transition-state theory on optB88-vdW//r2SCAN+rVV10 predicts that the reaction MoCl5 → MoCl4* + Cl* at a full inhibitor layer of tris(dimethylamino)(methyl)silane (bound by SiMe(NMe2)3 → SiC5H15N2* + C2H6N*; 1.3 per nm²) on bare Mo(110) (1.54 nm² cell, gas at 10 Pa) (remark: not checked against measurements; an upper limit; the inhibitors move aside, over an unknown barrier; with estimated vibrations) has a base-10 logarithm of the reactive sticking coefficient, 400 °C of -2.0.
transition-state theory on r2SCAN+rVV10 predicts that the reaction Ru(dmbd)(CO)3 → Ru(dmbd)(CO)2* + CO* (Ru(dmbd)(CO)3 = tricarbonyl(2,3-dimethylbutadiene)ruthenium) at a full inhibitor layer of acetylacetone (enol) (bound by Hacac → C5H7O2* + ½ H2; 3.4 per nm²) on bare TiN(100) (1.78 nm² cell, gas at 10 Pa) (remark: not checked against measurements; from a constrained structure, not a true saddle; with estimated vibrations) has a base-10 logarithm of the reactive sticking coefficient, 250 °C of -37.8.
transition-state theory on ωB97M-V//r2SCAN+rVV10 predicts that the reaction [C4H9O3P]H* + Hf(NEtMe)4 → [C4H9O3P]Hf(NEtMe)3* + HNEtMe (Hf(NEtMe)4 = tetrakis(ethylmethylamido)hafnium) at a full inhibitor layer of butylphosphonic acid (bound by BuPO3H2 + OH* → PC4H10O3* + H2O; 3.4 per nm²), less one molecule per cell, on a-SiO2 (4.1 OH/nm²) (in-plane cell area 1.45 nm², pressure of the gas 10 Pa) (remark: not checked against measurements; an upper limit; one patch of a glass that a learned potential made; the slab has a lower form; with estimated vibrations) has a base-10 logarithm of the reactive sticking coefficient, 250 °C of 0.0.
transition-state theory on optB88-vdW//r2SCAN+rVV10 predicts that the reaction MoOF4 → MoF4* + O* on clean W(110) (in-plane cell area 1.13 nm², pressure of the gas 10 Pa) (remark: r2SCAN+rVV10 missed its lab check on sticking probabilities; a higher saddle may lie on the way) has a base-10 logarithm of the reactive sticking coefficient, 250 °C of 0.0.